According to B2GP-PLYP-D3(BJ)//ωB97X-D3(BJ), the loss of C2H4 from Mo(C2H4)(CO)4 to give Mo(CO)4 in the gas phase (remark: not checked against measurements) has a BDE at 0 K of 1.39 eV.
According to r2SCAN with semicore states, a Ga atom (bonded to 4 O at 1.80 to 1.90 Å) in amorphous gallium zinc oxide with an atomic Ga:Zn ratio of 2:1 (melt-quench model no. 1, without defects) (remark: such values missed their lab check; a learned potential made the glass) has a ⁷¹Ga quadrupole coupling C_Q (eQV_zz/h) of -25.0 MHz.
According to HSE06-D3(BJ)//r2SCAN+rVV10, the reaction HfCl4 → HfCl3* + Cl* on amorphous Al2O3 surface bearing 7.2 OH groups per nm² (surface cell area 1.11 nm²) (remark: r2SCAN+rVV10 missed its lab check on barriers; includes a surface proton's move; one patch of a glass that a learned potential made; other bonds change too; the slab has a lower form) has an energy barrier with respect to the adsorbed state of 0.20 eV.
According to detailed balance with unit sticking on rev-vdW-DF2, adsorbed Si(CH3)3(OC(CF3)(CHC(CF3)(O))) on iridium (111) (remark: this method missed its lab check on binding energies) has a log10 of the thermal desorption rate constant k_des in s⁻¹ at 200 °C of -1.1, a log10 of the thermal desorption rate constant k_des in s⁻¹ at 300 °C of 2.8 and a log10 of the thermal desorption rate constant k_des in s⁻¹ at 400 °C of 5.4.
According to DFT (r2SCAN), V_O defect in a stack of a-Al2O3 sandwiched between TiN(001) electrodes, with added O at an areal density of 5.2 nm⁻² (interface 2, a-Al2O3 side, 5.9 Å from the electrode's surface plane, site bonded to 3 Al, 8.6×10¹³ /cm²) (remark: one site in one model; includes a wider rearrangement of the stack; a lone defect's would differ; not checked against measurements) has a formation energy at the metal gate Fermi level, chemical potential from O2 molecules of 5.36 eV, an E_scav(O), this site → interstitial in the electrode interior (negative = exothermic) of 6.86 eV and an energy cost of moving oxygen from this site into an existing nitrogen vacancy in the electrode (negative when favourable) of 0.50 eV.
At the DFT (LDA) level, gadolinium-doped ZrO2 in the polar Pca2_1 phase, Gd on 18.8% of cation sites with compensating V_O on 4.69% of O sites (no applied stress, random alloy modelled by one Zr26Gd6O61 SQS, single-domain, axis convention: 1 the longest axis, 3 parallel to P on the fluorite-referenced branch) (remark: not checked against measurements; the polar phase is strongly distorted; a more distorted form of the stress-free polar phase is lower; linear only in small strains) shows an elastic modulus C11 of 296 GPa, an elastic modulus C22 of 384 GPa, an elastic modulus C33 of 378 GPa, an elastic modulus C23 of 141 GPa, an elastic modulus C13 of 108 GPa and an elastic modulus C12 of 131 GPa.
At the PBE0-D3(BJ)//ωB97X-D3(BJ) level, the unimolecular gas-phase decomposition of Zr(NH2) to Zr + NH2 (remark: not checked against measurements; a ground state's spin is unsure; an atom's spin-orbit lowering may be too small) shows a BDE at 0 K of 4.01 eV.
According to BEEF-vdW on rev-vdW-DF2 geometries, an ordered monolayer of the thiol C2H6S (R-SH → RS* + ½ H2, R = ethyl) on pristine Au(111) (remark: not checked against measurements; without the metal adatoms that real thiolates bind; without the herringbone reconstruction; a small difference, which magnifies errors) has a ΔE_rxn per additional molecule for a coverage change from 3.92 to 4.58 nm⁻² (exothermic if negative) of -0.3 eV and a ΔE_rxn per additional molecule for a coverage change from 4.58 to 5.49 nm⁻² (exothermic if negative) of 0.9 eV.
At the HSE06 (partly with r2SCAN force constants) + T-matrix and Boltzmann transport level, the H_i defect in monoclinic hafnium(IV) oxide (defects of charge -1 at 1×10²⁰ cm⁻³, no scattering by free electrons or holes, mean over crystal directions) (remark: the same calculation in r2SCAN missed its lab check on dopants that give free carriers; the defect's scattering is probably a little low; the host's anharmonic force constants fit less well than usual) shows a suppression of the phonon thermal conductivity at 300 K of 13 % and an extra thermal resistivity at T = 300 K of 12 m K/kW.
According to hybrid DFT (HSE06), the O_i defect in FeSi-type ruthenium monosilicide (remark: a further charge may be stable; a lower state may be missing; this method missed its lab check) has an only stable charge state of 0.00 e.
According to RPBE on r2SCAN+rVV10 geometries, a zero-bias MIM junction of FE Hf0.5Zr0.5O2(001) (Pca2_1) with W(110) on both sides (bcc W strained to fit an ordered-alloy film of 8 cation layers, sharp interfaces, single domain, P defined relative to cubic fluorite, top-electrode interface with 100% Y substitution in the outermost cation layer and 1/2 O removed per substituent, poled toward the top electrode) (remark: the same calculation in HSE06 missed its lab check) has an electron Schottky barrier height with polarization pointing away from the interface of 1.25 eV, an n-type SBH (polarization into the interface) of 0.91 eV, a Schottky barrier for holes Φ_Bp (P away from the contact) of 2.88 eV and a Φ_p (P pointing toward the interface) of 3.22 eV.
According to B2GP-PLYP-D3(BJ)//ωB97X-D3(BJ), the electron-impact fragmentation of YCl2(NCO) gas into the cation YCl(NCO)⁺ and the atomic anion Cl⁻ (remark: not checked against measurements) has a thermochemical threshold E_th(0 K) of 8.24 eV.
At the scalar-relativistic r2SCAN level, an isolated neutral Y–Re atom pair (lowest potential curve found, separated-atom asymptote set to zero) (remark: not checked against measurements; lacks spin-orbit coupling, which matters here) shows a potential energy of interaction with the atoms 1.1 Å apart of 135.6 eV, a potential energy of interaction with the atoms 1.2 Å apart of 82.97 eV, a potential energy of interaction with the atoms 1.3 Å apart of 50.24 eV, a potential energy of interaction with the atoms 1.4 Å apart of 29.66 eV, a potential energy of interaction with the atoms 1.5 Å apart of 16.79 eV and a potential energy of interaction with the atoms 1.6 Å apart of 8.942 eV.
According to harmonic transition-state theory on rev-vdW-DF2, the reaction Al(C2H5)3* → Al(C2H5)2* + C2H5* on Al/Ni-terminated NiAl(110) precovered with 4.3 CO per nm² (supercell area of 0.94 nm²) (remark: this method missed its lab check on clean surfaces' barriers; may be too fast, as any rise to the separated fragments isn't counted) has a log10(reaction probability per collision from the gas) at 300 °C, site blocking by the layer ignored of 0.0.
At the HSE06-D3(BJ)//r2SCAN+rVV10 level, the etch step *Al + *OH + HF(g) + H2O(g) → *Al-F + H2O(g) + H2O(g) (HF turning OH into H2O, with H2O as the proton's relay) on AlN(0001) with 3 OH + 1 H2O per four top-layer Al atoms, one on each (cell area 1.00 nm²) (remark: not checked against measurements; other bonds change too; the polar slab has an unscreened field; the surface is metastable, as it has a lower form) shows a ΔE (separated reactants → separated products) of -0.37 eV, a ΔE (separated reactants → adsorbed products) of -1.57 eV and a desorption energy E_des of both gas-phase products of 1.20 eV.
According to optB88-vdW//rev-vdW-DF2, IrH_ad → Ir_ad + H_ad on IrAl (110) (Al/Ir termination) (remark: this method puts whole depositions too far uphill) has a reaction energy relative to isolated adsorbed species, without coadsorbate interactions of -0.09 eV.
According to DFT (PBEsol), Pt at the Σ3 (111)[1-10] symmetric tilt grain boundary in fcc Cu (one solute atom per 0.66 nm²) (remark: the same calculation in r2SCAN missed its lab check) has a solute binding energy at the most stable site relative to a substitutional site in bulk Cu, negative if bound of 0.02 eV.
According to transition-state theory on r2SCAN+rVV10, the reaction N-H* + RuCp2 → N-Ru(C5H5)* + CpH (RuCp2 = bis(cyclopentadienyl)ruthenium) at a full inhibitor layer of acetylacetone (enol) (bound by Hacac + NH2* → C5H7O2* + NH3; 3.4 per nm²), less one molecule per cell, on a-Si3N4 slab terminated by NH2 (4.3 nm⁻²) and NH (4.3 nm⁻²) (cell footprint 1.16 nm², gas pressure set to 10 Pa) (remark: not checked against measurements; its edge-sharing tetrahedra may be unusually reactive; one patch of a glass that a learned potential made; the slab has a lower form; with estimated vibrations) has an Arrhenius activation energy E_a with the adsorbed state as initial state, T = 250 °C of 3.56 eV, a lg(A/s⁻¹) for the forward reaction of the adsorbed reactant, T = 250 °C of 11.8, a log10 of the rate constant from the adsorbed state in s⁻¹ at 250 °C of -22.5, a log10 of the rate constant of the reverse reaction in s⁻¹ at 250 °C of 8.8 and a log10 of the reactive sticking coefficient at 250 °C of -32.8.
According to PBE0-D3(BJ)//ωB97X-D3(BJ), the gas-phase ion-pair formation e⁻ + SeHMe → SeMe⁺ + H⁻ + e⁻ (remark: not checked against measurements) has a thermochemical threshold E_th(0 K) of 11.31 eV.
At the PBEsol ΔSCF on HSE06 geometries level, a Si atom (bonded to 4 Si at 2.33 to 2.37 Å; 1.8 Å into the Si from the Si/SiO2 interface at the channel's upper face) in a stack of Si(001) channel with Al-doped HfO2/SiO2 as gate dielectric (remark: atoms' shifts narrowly missed their lab check; one small model of the interface; the frozen core made Si's shifts 12% too large in test molecules) shows a Si 2p core-electron binding energy shift (ΔCEBE), with the average inside the silicon set to zero of -0.22 eV, an initial-state component of the Si 2p chemical shift from the mean peak position inside the silicon of -0.35 eV and a final-state term of ΔE_B(Si 2p) relative to the mean line in the Si interior of 0.13 eV.
At the r2SCAN+rVV10//rev-vdW-DF2 level, H2* dissociation to 2 H* on Cp/Rh(111) at 1.3 Cp/nm² (supercell area of 1.57 nm²) (remark: the same calculation in rev-vdW-DF2 missed its lab check on clean surfaces' barriers; the slab's lower magnetic state isn't used) shows an activation barrier for the back reaction starting from separately adsorbed products of 0.68 eV and an E_TS − E(gas-phase reactant) of -0.59 eV.
According to DFT (r2SCAN), a Zn atom (bonded to 4 O at 1.91 to 2.15 Å) in amorphous indium zinc oxide with an atomic In:Zn ratio of 2:1 (melt-quench model no. 1, without defects) (remark: such values missed their lab check; a learned potential made the glass) has a ⁶⁷Zn quadrupole coupling constant (C_Q) of 25.5 MHz and a quadrupolar asymmetry of 0.47.
According to optB88-vdW//rev-vdW-DF2, the reaction CHCCCH* → CHCCC* + H* on Mo(110) (remark: not checked against measurements) has a reaction energy relative to isolated adsorbed species, without coadsorbate interactions of -0.17 eV.
According to r2SCAN-D4//PBE0-D3(BJ), the gas-phase reaction Ti(CH3)2Cp2 → Ti(CH2)Cp2 + CH4 (remark: the same calculation in ωB97M-V missed its lab check on main-group barriers) has an enthalpy of activation at 298 K for a single step of 119.0 kJ mol⁻¹.